DFT results

Formula & Symmetry & Method & Mean electron mass [electron masses] \\
\hline
Ba3HfZr2O9 & P4/mmm & PBE & 0.53 \\